Simulation summary

Q: What does r2SCAN give for F substituting for N in wurtzite InN (P63mc) (1 in 18)?
A: The cell parameter a is 3.565 angstrom, the cell parameter along the c axis is 5.781 angstrom, the mean distance between the dopant and its 4 nearest neighbours is 2.365 angstrom and the ΔV_atom/V_atom is 2.018 %.

Q: What does PBEsol give for ordered Hf0.2Zr0.8C (No. 139)?
A: The N(E) within ~0.2 eV of EF is 0.139 states/eV per atom, the shear modulus (VRH average) is 174.1 GPa, the E_VRH is 420.4 GPa, the c11 is 465.8 GPa, the c12 is 144.9 GPa and the c13 is 106.8 GPa.

Task: estimate the r2SCAN result for a (100) slab of PdNiP (about 14 Å thick (on the ordered crystal's own axes), with Pt for the outermost Ni).
Answer: work function φ 5.3 eV

Q: What does HISS give for a neutral interstitial Cu atom in NbCl2BrI (No. 71) (30-atom cell)?
A: The calculated largest gap near EF is 1.028 eV, the calculated energy gap between occupied and unoccupied states is 0.973 eV, the total magnetization of the cell is 1 μB and the maximum spin magnetic moment on a single atom is 0.343 μB.

Q: What does SevenNet-l3i5+D3(BJ) (machine-learned potential) give for the neutral Hf vacancy (site 2 of 4) in a sheet of ordered HfS1.75Se0.25 (36-atom cell, from the pure elements) (remark: doubtful: the cell, or its vacuum, may be too small for this result)?
A: The formation energy is 7.5 eV.

Q: What does rVV10 give for an atomically thin sheet of alpha-ZrI2 (1 layer)?
A: The cleavage energy is 0.3 J m-2.

Q: What does PET-OMat-S (machine-learned potential) give for the TiPtPdAu (100) surface (No. 119) (5.9 Å film)?
A: The specific surface energy is 1.8 J m-2.

Q: What does HSE06 give for Zn2CdHgTe3Se (No. 8)?
A: The theoretical density is 6.168 g/cm3, the average nearest-neighbour interatomic distance is 2.616 angstrom, the cell parameter a is 8.823 angstrom, the lattice parameter b is 8.787 angstrom, the cell parameter along the c axis is 7.678 angstrom and the ∠(a, c) of the conventional cell is 125.0 degrees.